Calculated properties

Formula & Space group & Theory & Remark & Result & experiment \\
\hline
Ba6Co2ON6 & #148 & DFT (r2SCAN) & - & N 2p electron count per atom (filled states) 4.3; EF-referenced center of mass of the occupied N 2p partial DOS -3.24 eV & - \\
ErBO3 & C2/c & DFT (r2SCAN) & - & electron band mass 1.50 m0 & - \\
copper(II) selenide & #186 & DFT (r2SCAN) & - & DOS(EF) 0.73 per eV per atom & - \\
copper(I) telluride & #12 & r2SCAN+rVV10 & metallic, and in good metals electrons carry most of the heat & B/G 1.88; longitudinal wave velocity 3.03 km/s; transverse sound velocity 1.69 km/s; mean sound velocity vm 1.88 km/s; Debye temperature (ΘD) 211 K; κph,min 0.51 W m-1 K-1 & Cu2Te (hexagonal, P6/mmm): Debye temperature = 220 K \\
Mg2In5 & #127 & DFT (r2SCAN) & - & In 5s electron count per atom (filled states) 1.3; EF-referenced center of mass of the occupied In 5s partial DOS -5.17 eV; In 5p electron count per atom (filled states) 2.2; EF-referenced center of mass of the occupied In 5p partial DOS -3.06 eV & - \\
PdAu5In2 & #55 & DFT (r2SCAN) & - & In 5p electron count per atom (filled states) 2.3; EF-referenced center of mass of the occupied In 5p partial DOS -4.29 eV & - \\
Zr6TiBi2 & #189 & DFT (r2SCAN) & - & CIE L* 78; CIELAB a* 3; yellowness (b*) 6; C*ab 6 & - \\
Mn3O5F & #10 & r2SCAN+U & - & saturation magnetisation μ_0M_s 1.32 T; P(EF) 100 % & - \\
Tl2CeAcS4 & #10 & r2SCAN+rVV10 & - & Tl 6s electron count per atom (filled states) 1.9; band center ε_6s − E_VBM of occupied Tl states -5.18 eV; Tl 6p electron count per atom (filled states) 0.9; Ce 5d electron count per atom (filled states) 1.7; Ce 4f electron count per atom (filled states) 1.2; band center ε_4f − E_VBM of occupied Ce states -0.27 eV & - \\
Bi2PaMoO8 & #65 & DFT (r2SCAN) & - & cell volume per atom 15.2 Å³/atom & - \\
Y8CoCu2 & #12 & DFT (r2SCAN) & - & Y 4d electron count per atom (filled states) 2.1; EF-referenced center of mass of the occupied Y 4d partial DOS -1.23 eV; Co 3d electron count per atom (filled states) 7.8; EF-referenced center of mass of the occupied Co 3d partial DOS -1.89 eV; Cu 3d electron count per atom (filled states) 9.6; EF-referenced center of mass of the occupied Cu 3d partial DOS -3.17 eV & - \\
Cr2Ru & #227 & DFT (r2SCAN) & - & calculated bandgap energy 0.00 eV & - \\
Mg3Au2Zn & #65 & DFT (r2SCAN) & - & cell volume per atom 17.4 Å³/atom & - \\
Y3Sc2S7 & #8 & DFT (r2SCAN) & metallic, and in good metals electrons carry most of the heat & B/G 1.87; longitudinal wave velocity 6.24 km/s; transverse sound velocity 3.49 km/s; mean sound velocity vm 3.88 km/s; Debye temperature (ΘD) 417 K; κph,min 0.96 W m-1 K-1 & - \\
KSb & #14 & r2SCAN+rVV10 & - & elastic constant C11 28.9 GPa; elastic constant C12 10.8 GPa; elastic constant C13 10.3 GPa; elastic constant C22 36.0 GPa; elastic constant C23 10.9 GPa; elastic constant C33 32.9 GPa & - \\
Ba2YAlO5 & #14 & DFT (r2SCAN) & - & me* (DOS) 0.63 m0; effective density of states at the conduction band edge at 300 K 1.3e+19 per cm³; energy distance from the lowest conduction band to the next 0.30 eV; effective mass (holes) 5.6 m0; valence-band density-of-states effective mass 8.3 m0; effective density of states at the valence band edge at 300 K 6e+20 per cm³ & - \\